Simulation summary

Calculations on a surface Zr atom (bonded to 6 O, and to N of the adsorbate; 1.3 Å below the adsorbate-free surface's top heavy atom) beside intact adsorbed SiH(NMe2)3 on hydroxylated monoclinic ZrO$_2$($\bar{1}$11) surface (4.5 bridging OH/nm²) (adsorbed at a surface density of 0.75 × 10¹⁴ per cm²) with r²SCAN ΔSCF on r²SCAN+rVV10 geometries (remark: its lab check passed, but had no case like this; its calibration, in a metal, may not carry over; a bond of the surface opens; less sure for a transition metal in a compound) yield a BE(Zr 3d5/2) relative to E$_{vac}$ of the surface prior to adsorption (single-line experimental calibration) of 186.30 eV.